Relaxed structures from a DFT study of interstitial Be at the Ga core of the 90° Shockley partial in GaAs (F-43m)

They can include metastable forms and reference structures, such as a clean host or a free molecule. Learned potentials proposed many of the starting structures, and made any amorphous part.

The defect in the dipole's cell (As288BeGa288), relaxed in r2SCAN:
577
Lattice="19.6274 -19.6999 0.0151 21.968 19.6999 -0.0305 0 0 16.0337" pbc="T T T"
As 20.441 -16.824 0.027
Ga 22.719 -15.99 0.023
As 15.676 -13.532 0.027
As 22.624 -13.533 0.015
Ga 17.992 -12.709 0.022
Ga 24.896 -12.661 0.015
As 10.979 -10.255 0.03
As 17.964 -10.247 0.018
As 24.877 -10.224 0.008
Ga 13.313 -9.433 0.018
Ga 20.282 -9.431 0.014
Ga 27.184 -9.432 0.002
As 13.358 -6.962 0.006
As 20.32 -6.972 0.013
As 27.205 -6.99 0.001
Ga 29.511 -6.194 0.009
Ga 8.596 -6.117 0.02
Ga 15.7 -6.144 0.015
Ga 22.638 -6.148 0.005
As 36.229 -3.783 -0.006
As 8.513 -3.653 0.013
As 15.832 -3.684 0.012
As 22.762 -3.691 -0.001
Ga 3.826 -2.865 0.022
Ga 18.193 -2.867 0.012
As 3.552 -0.404 0.027
As 18.556 -0.425 0.017
As 38.242 -0.434 -0.012
Ga 1.195 0.424 0.029
Ga 20.873 0.429 -0.008
Ga 7.965 0.454 0.006
As 35.449 2.82 0.021
As 21.157 2.878 0.004
As 14.373 3.01 0.021
Ga 30.608 3.6 0.046
Ga 23.493 3.709 -0.007
Ga 37.754 3.706 0.009
Ga 16.659 3.768 0.014
As 30.607 6.093 0.017
As 16.724 6.199 0.014
As 23.593 6.165 0
Ga 12.146 7.005 -0.001
Ga 19.02 7.008 0.005
Ga 25.926 6.973 0
Ga 32.94 6.95 0.005
As 12.139 9.426 -0.007
As 25.953 9.437 0
As 19.029 9.452 0.008
Ga 14.439 10.222 0.022
Ga 21.331 10.271 0.001
Ga 28.279 10.257 0.007
As 14.408 12.652 0.049
As 21.289 12.722 0.003
As 28.25 12.727 -0.004
Ga 16.692 13.482 -0.005
Ga 23.592 13.546 -0.002
As 23.491 16.001 -0.005
Ga 18.852 16.802 -0.003
Ga 31.883 -3.015 0.157
Ga 13.899 0.63 0.309
As 32.444 -0.626 0.625
Ga 11.676 0.601 1.422
As 34.69 -0.608 1.783
As 12.252 -3.58 1.89
As 28.76 -0.473 1.899
Ga 24.345 0.422 1.929
As 10.991 2.93 1.947
As 16.98 -16.819 2.034
Ga 19.277 -15.986 2.028
As 19.164 -13.532 2.022
As 26.044 -13.495 1.998
Ga 14.464 -12.755 2.032
Ga 21.465 -12.71 2.015
As 14.464 -10.27 2.029
As 21.433 -10.256 2.015
As 28.31 -10.263 2.001
Ga 30.616 -9.497 2.006
Ga 9.817 -9.395 2.035
Ga 16.794 -9.438 2.026
Ga 23.733 -9.424 2.014
As 30.604 -7.078 2.002
As 16.838 -6.967 2.03
As 23.764 -6.975 2.009
As 9.828 -6.897 2.021
Ga 19.174 -6.154 2.02
Ga 26.073 -6.173 2.002
Ga 12.179 -6.065 1.968
As 5.032 -3.673 2.035
As 19.307 -3.694 2.023
As 26.164 -3.72 1.988
Ga 35.103 -3.022 2.012
Ga 21.646 -2.856 2.001
Ga 28.472 -2.929 1.987
Ga 14.691 -2.812 1.998
As 21.99 -0.41 1.984
Ga 4.659 0.429 2.048
Ga 17.527 0.423 2.039
Ga 39.283 0.426 1.999
As 4.241 2.875 2.008
As 17.732 2.879 2.015
As 24.652 2.87 1.985
Ga 34.151 3.558 2.014
Ga 20.039 3.711 2.011
Ga 27.031 3.657 1.987
Ga 6.485 3.77 1.972
Ga 13.227 3.84 1.994
As 27.098 6.132 1.995
As 34.098 6.067 2.004
As 20.139 6.165 2.01
As 13.284 6.252 2.016
Ga 29.445 6.938 2.026
Ga 8.705 7.01 1.97
Ga 15.59 7.003 2.017
Ga 22.452 6.991 2.007
As 15.589 9.432 2.023
As 22.479 9.447 2.008
As 29.465 9.43 2.01
Ga 17.878 10.26 2.014
Ga 24.795 10.269 2.005
As 17.83 12.703 2.017
As 24.765 12.73 2.005
Ga 20.118 13.532 2.006
Ga 27.082 13.564 2.006
As 20.005 15.983 2.004
Ga 22.285 16.82 1.991
As 21.989 19.279 1.97
Ga 32.894 -6.301 2.094
Ga 7.348 -2.796 2.054
As 15.241 -0.402 2.067
As 7.039 -0.336 2.123
As 31.705 2.759 2.101
As 32.855 -3.881 2.184
Ga 31.03 0.365 2.332
As 11.813 -0.384 3.707
Ga 11.192 -2.77 3.943
As 38.066 -0.432 3.934
Ga 27.667 0.378 3.901
As 20.426 -16.825 4.031
Ga 22.709 -15.989 4.02
As 15.667 -13.548 4.032
As 22.608 -13.54 4.02
Ga 17.984 -12.721 4.024
Ga 24.894 -12.711 4.011
As 10.98 -10.266 4.033
As 17.962 -10.259 4.025
As 24.858 -10.27 4.014
Ga 27.157 -9.484 4.009
Ga 13.301 -9.397 4.024
Ga 20.279 -9.44 4.019
As 27.154 -7.053 4.007
As 20.32 -6.982 4.019
As 13.324 -6.903 4.007
Ga 29.463 -6.332 4.006
Ga 22.632 -6.151 4.011
Ga 15.68 -6.119 4.033
Ga 8.672 -6.012 4.03
As 29.453 -3.923 3.977
As 15.788 -3.651 4.04
As 22.752 -3.697 4.003
As 8.701 -3.496 4.027
Ga 3.774 -2.88 4.018
Ga 18.174 -2.851 4.027
Ga 25.07 -2.879 3.99
As 3.427 -0.425 3.98
As 25.353 -0.428 3.972
Ga 1.101 0.418 4.001
Ga 14.104 0.417 4.048
Ga 20.908 0.426 4.019
Ga 35.669 0.394 3.968
As 28.158 2.813 4.013
As 35.405 2.847 4.01
As 14.306 2.884 3.977
As 21.174 2.878 4.006
As 7.579 3.012 3.998
Ga 16.605 3.703 4.012
Ga 23.511 3.702 3.996
Ga 37.737 3.689 3.998
Ga 9.866 3.807 3.96
As 9.857 6.231 3.97
As 16.694 6.153 4.018
As 23.609 6.164 4.003
Ga 32.941 6.935 4.016
Ga 12.143 7.035 4.01
Ga 18.996 6.981 4.014
Ga 25.943 6.98 4
As 19.012 9.43 4.017
As 12.132 9.451 4.012
As 25.976 9.452 4.003
Ga 14.444 10.207 4.034
Ga 21.314 10.258 4.012
Ga 28.307 10.291 4.01
As 21.267 12.711 4.012
As 28.309 12.779 4.003
Ga 16.678 13.507 4.027
Ga 23.569 13.531 4.004
As 23.45 15.985 3.999
Ga 18.83 16.818 3.999
As 36.207 -3.747 4.056
As 18.568 -0.41 4.064
Ga 30.577 3.608 4.099
As 30.596 6.097 4.055
As 14.418 12.625 4.065
Ga 31.674 -3.052 4.177
Ga 8.031 0.618 4.209
As 31.149 -0.649 4.593
Ga 10.255 0.582 5.275
As 28.877 -0.642 5.753
As 16.938 -16.83 6.038
Ga 19.242 -15.999 6.029
As 19.144 -13.542 6.031
As 26.032 -13.497 6.029
Ga 14.498 -12.71 6.039
Ga 21.447 -12.72 6.022
As 21.419 -10.266 6.025
As 28.307 -10.275 6.016
As 14.478 -10.235 6.027
Ga 30.608 -9.487 6.033
Ga 9.82 -9.408 6.038
Ga 16.807 -9.427 6.03
Ga 23.718 -9.439 6.014
As 30.593 -7.067 6.033
As 16.848 -6.964 6.027
As 23.744 -6.993 6.016
As 9.828 -6.909 6.033
Ga 19.182 -6.153 6.025
Ga 26.053 -6.211 6.012
Ga 12.174 -6.066 6.033
As 26.113 -3.765 6
As 4.991 -3.709 6.013
As 19.315 -3.696 6.022
As 12.236 -3.569 6.039
Ga 28.414 -3.039 5.965
Ga 21.654 -2.861 6.015
Ga 35.034 -2.901 6.048
Ga 7.292 -2.827 5.993
As 6.714 -0.41 5.99
As 21.99 -0.416 6.025
As 34.72 -0.449 6.019
Ga 4.434 0.419 6.011
Ga 24.316 0.428 6.001
Ga 39.183 0.406 5.975
As 4.209 2.879 6.011
As 10.958 2.886 5.954
As 17.725 2.879 6.018
As 24.634 2.875 6.008
Ga 13.243 3.743 5.975
Ga 20.045 3.701 6.009
Ga 26.998 3.684 5.997
Ga 6.458 3.772 6.003
As 27.088 6.149 6.011
As 34.15 6.143 6.021
As 13.264 6.18 5.999
As 20.136 6.158 6.015
Ga 8.701 6.993 5.984
Ga 15.569 6.979 6.02
Ga 22.452 6.979 6.007
Ga 29.433 6.959 6.043
As 15.574 9.413 6.039
As 22.474 9.435 6.011
As 29.46 9.441 6.022
Ga 17.866 10.249 6.02
Ga 24.79 10.251 6.007
As 17.818 12.694 6.029
As 24.749 12.71 6.004
Ga 20.101 13.537 6.012
Ga 27.062 13.534 5.997
As 19.983 15.989 6.01
Ga 22.262 16.821 5.996
As 21.917 19.276 5.951
Ga 32.889 -6.283 6.073
As 32.835 -3.868 6.127
Ga 14.658 -2.811 6.071
As 15.056 -0.363 6.133
Ga 17.424 0.431 6.058
As 31.888 2.836 6.101
Ga 34.226 3.671 6.053
Ga 32.391 0.425 6.353
As 10.042 -0.467 7.599
As 25.503 -0.43 7.941
Ga 27.908 0.391 7.878
Ga 9.805 3.761 7.915
As 20.404 -16.829 8.031
Ga 22.684 -15.989 8.021
As 15.669 -13.543 8.045
As 22.601 -13.538 8.026
Ga 17.984 -12.716 8.042
Ga 24.875 -12.672 8.012
As 10.981 -10.263 8.048
As 17.961 -10.253 8.038
As 24.856 -10.241 8.021
Ga 27.164 -9.467 8.018
Ga 13.308 -9.418 8.039
Ga 20.277 -9.435 8.032
As 20.317 -6.976 8.033
As 27.169 -7.033 8.021
As 13.346 -6.933 8.024
Ga 29.465 -6.251 8.03
Ga 22.635 -6.152 8.025
Ga 8.588 -6.141 8.034
Ga 15.698 -6.144 8.037
As 29.479 -3.828 8.004
As 8.489 -3.677 8.021
As 15.83 -3.682 8.039
As 22.76 -3.694 8.021
As 36.181 -3.738 8.048
Ga 3.781 -2.885 8.02
Ga 18.197 -2.866 8.032
Ga 25.085 -2.869 8.009
Ga 10.817 -2.831 7.955
As 3.358 -0.439 8.003
As 18.546 -0.421 8.04
As 38.156 -0.431 8.018
Ga 1.042 0.409 8.003
Ga 7.762 0.427 7.99
Ga 20.873 0.426 8.017
As 28.197 2.839 7.975
As 35.424 2.805 8.041
As 7.573 2.892 7.999
As 21.157 2.874 8.02
As 14.415 3.071 8.014
Ga 23.495 3.703 8.013
Ga 37.724 3.69 8.028
Ga 16.712 3.798 8.027
As 30.607 6.094 8.042
As 9.846 6.186 7.992
As 16.729 6.218 8.028
As 23.594 6.159 8.017
Ga 32.946 6.938 8.034
Ga 12.145 6.98 8.004
Ga 19.027 7.016 8.02
Ga 25.927 6.966 8.018
As 12.132 9.406 8.012
As 25.951 9.429 8.017
As 19.025 9.455 8.023
Ga 14.428 10.223 8.042
Ga 28.277 10.245 8.027
Ga 21.325 10.27 8.015
As 21.272 12.719 8.013
As 28.24 12.712 8.012
Ga 16.661 13.521 8.026
Ga 23.572 13.533 8.007
As 23.453 15.985 7.998
Ga 18.814 16.815 8.016
Ga 31.742 -3.005 8.126
Ga 35.794 0.327 8.102
Ga 14.147 0.678 8.147
Ga 30.605 3.601 8.081
As 14.39 12.655 8.075
As 32.219 -0.69 8.443
Ga 11.769 0.825 8.562
As 12.216 -3.533 9.941
As 10.964 2.892 9.936
Ga 19.258 -15.993 10.043
As 19.16 -13.537 10.041
As 26.022 -13.481 10.006
Ga 21.457 -12.713 10.034
As 14.464 -10.267 10.043
As 21.429 -10.26 10.034
As 28.311 -10.275 10.02
Ga 30.618 -9.498 10.024
Ga 16.795 -9.437 10.045
Ga 23.727 -9.431 10.031
As 30.609 -7.079 10.019
As 23.758 -6.983 10.029
As 9.825 -6.905 10.036
Ga 19.174 -6.153 10.04
Ga 26.065 -6.182 10.022
Ga 12.166 -6.044 9.998
As 4.988 -3.702 10.04
As 19.307 -3.692 10.045
As 26.154 -3.731 10.017
Ga 21.647 -2.857 10.025
Ga 28.459 -2.938 10.009
Ga 7.298 -2.846 10.05
Ga 14.666 -2.816 10.014
As 28.753 -0.486 9.962
As 6.757 -0.415 10.01
As 21.979 -0.411 10.013
Ga 4.448 0.417 9.995
Ga 24.342 0.418 9.955
Ga 39.281 0.411 10.013
As 4.199 2.878 10.008
As 17.731 2.879 10.037
As 24.651 2.866 10.006
Ga 20.044 3.707 10.029
Ga 27.032 3.654 10.008
Ga 6.436 3.795 9.968
Ga 13.28 3.785 10.043
As 27.099 6.129 10.016
As 34.105 6.051 10.032
As 13.26 6.209 10.033
As 20.136 6.161 10.025
Ga 8.694 6.994 9.988
Ga 15.576 6.985 10.036
Ga 22.449 6.986 10.022
As 15.574 9.419 10.042
As 22.472 9.441 10.021
As 29.465 9.422 10.032
Ga 17.866 10.255 10.027
Ga 24.787 10.259 10.019
As 17.819 12.7 10.024
As 24.747 12.717 10.015
Ga 20.107 13.53 10.019
Ga 27.061 13.54 10.018
As 19.994 15.977 10.009
Ga 22.271 16.814 10.003
As 21.975 19.272 10.002
As 16.966 -16.83 10.051
Ga 14.463 -12.757 10.052
Ga 9.819 -9.405 10.053
As 16.837 -6.965 10.051
Ga 32.884 -6.232 10.107
Ga 35.086 -2.833 10.059
As 15.159 -0.386 10.08
As 34.632 -0.447 10.088
Ga 17.486 0.425 10.054
As 31.728 2.728 10.111
Ga 34.176 3.53 10.06
Ga 29.449 6.928 10.054
As 32.851 -3.81 10.15
Ga 31.064 0.32 10.288
Ga 10.123 0.799 11.114
Ga 27.653 0.385 11.927
Ga 35.946 0.378 11.922
Ga 7.825 0.66 11.902
As 20.424 -16.826 12.048
Ga 22.704 -15.988 12.04
As 15.685 -13.537 12.05
As 22.607 -13.54 12.039
Ga 17.996 -12.713 12.045
Ga 24.889 -12.706 12.036
As 17.97 -10.254 12.043
As 24.86 -10.266 12.032
Ga 27.159 -9.478 12.022
Ga 13.301 -9.397 12.036
Ga 20.284 -9.436 12.039
As 20.323 -6.98 12.038
As 27.161 -7.048 12.023
As 13.32 -6.901 12.024
Ga 29.469 -6.321 12.017
Ga 22.635 -6.151 12.031
Ga 15.674 -6.109 12.049
Ga 8.663 -6.031 12.041
As 29.471 -3.913 11.996
As 22.756 -3.699 12.027
As 36.232 -3.741 12.032
As 8.671 -3.511 12.031
Ga 3.774 -2.882 12.039
Ga 25.074 -2.882 12.017
Ga 11.143 -2.819 12.042
Ga 18.162 -2.846 12.042
As 3.436 -0.424 12.035
As 25.347 -0.431 11.999
Ga 1.115 0.418 12.034
Ga 20.866 0.427 12.035
As 28.163 2.813 12.032
As 14.317 2.903 12.046
As 21.166 2.876 12.028
As 7.519 3.066 12.01
Ga 16.627 3.711 12.043
Ga 23.506 3.701 12.012
Ga 37.749 3.703 12.024
As 9.861 6.237 12.001
As 16.694 6.156 12.039
As 23.605 6.163 12.019
Ga 32.946 6.93 12.032
Ga 12.157 7.029 12.04
Ga 18.998 6.98 12.028
Ga 25.939 6.98 12.016
As 12.134 9.448 12.029
As 19.013 9.428 12.026
As 25.972 9.452 12.019
Ga 14.442 10.225 12.049
Ga 21.314 10.257 12.026
Ga 28.303 10.287 12.027
As 21.269 12.709 12.023
As 28.298 12.776 12.017
Ga 16.687 13.52 12.035
Ga 23.569 13.531 12.02
As 23.451 15.985 12.011
Ga 18.865 16.816 12.027
As 10.98 -10.269 12.053
As 15.773 -3.634 12.06
As 18.507 -0.401 12.094
As 38.272 -0.43 12.054
Ga 14.123 0.46 12.103
As 35.455 2.828 12.056
Ga 30.6 3.568 12.108
Ga 9.818 3.824 12.087
As 30.607 6.072 12.077
As 14.418 12.65 12.067
Ga 31.698 -3.038 12.17
As 11.826 -0.426 12.188
As 31.227 -0.637 12.649
As 28.914 -0.611 13.76
As 34.883 -0.454 13.949
Ga 14.506 -12.707 14.048
Ga 21.462 -12.714 14.048
As 21.43 -10.26 14.044
As 28.315 -10.252 14.029
As 14.482 -10.235 14.038
Ga 30.618 -9.468 14.05
Ga 16.809 -9.423 14.043
Ga 23.728 -9.432 14.036
As 16.848 -6.959 14.038
As 23.757 -6.986 14.035
As 30.611 -7.044 14.044
Ga 26.066 -6.197 14.028
Ga 19.182 -6.15 14.039
As 26.144 -3.753 14.022
As 5.015 -3.681 14.033
As 19.31 -3.694 14.034
Ga 28.448 -3.003 13.977
Ga 21.648 -2.862 14.029
Ga 35.101 -2.915 14.029
Ga 7.328 -2.812 14.014
As 6.943 -0.352 13.965
As 21.971 -0.415 14.031
Ga 4.588 0.427 14.006
Ga 24.293 0.435 14.007
Ga 39.354 0.431 14.037
Be 11.024 0.611 13.998
As 10.961 2.831 14.003
As 4.224 2.879 14.029
As 17.718 2.871 14.05
As 24.631 2.879 14.023
Ga 20.037 3.701 14.032
Ga 26.996 3.69 14.006
Ga 13.224 3.751 14.045
As 34.156 6.149 14.041
As 13.266 6.184 14.032
As 20.134 6.159 14.032
As 27.085 6.154 14.026
Ga 8.706 7.017 14.023
Ga 15.572 6.979 14.045
Ga 22.451 6.983 14.024
As 15.577 9.416 14.049
As 22.477 9.441 14.027
As 29.458 9.438 14.037
Ga 17.874 10.241 14.033
Ga 24.794 10.261 14.024
As 17.837 12.681 14.027
As 24.76 12.724 14.021
Ga 20.121 13.528 14.034
Ga 27.075 13.555 14.018
As 20.018 15.978 14.03
Ga 22.297 16.819 14.028
As 22.048 19.282 14.039
As 16.973 -16.821 14.066
Ga 19.27 -15.99 14.058
As 19.162 -13.534 14.052
As 26.04 -13.479 14.053
Ga 9.815 -9.406 14.053
As 9.822 -6.909 14.051
Ga 32.909 -6.264 14.087
Ga 12.176 -6.092 14.063
As 32.88 -3.837 14.131
As 12.239 -3.613 14.09
Ga 14.644 -2.782 14.093
Ga 17.357 0.426 14.114
As 31.932 2.803 14.131
Ga 34.26 3.681 14.053
Ga 6.458 3.791 14.076
Ga 29.434 6.954 14.051
As 14.967 -0.327 14.246
Ga 32.622 0.413 14.355
As 10.254 -0.383 15.781
As 25.488 -0.424 15.943
Ga 27.886 0.403 15.862
As 29.566 -3.744 16.023
Ga 25.085 -2.864 16.015
Ga 10.83 -2.783 15.984
Ga 35.932 0.375 15.952
As 28.196 2.845 15.984
As 7.638 2.912 16.025
Ga 9.892 3.778 15.995
As 9.856 6.205 16.006
